{"compound": "MgSi23", "space_group": "Pm-3n", "system": "Ga at infinite dilution", "method": "DFT (r2SCAN)", "heat of solution of Ga [eV]": 0.02, "heat of solution of Ga at saturation [eV]": 0.10, "change of volume by one atom of Ga [Å³]": 4.6}
{"compound": "Co7NiSi16", "space_group": "Fm-3m", "system": "Ga at infinite dilution", "method": "DFT (r2SCAN)", "heat of solution of Ga [eV]": 0.40, "heat of solution of Ga at saturation [eV]": 0.48, "change of volume by one atom of Ga [Å³]": 3.3}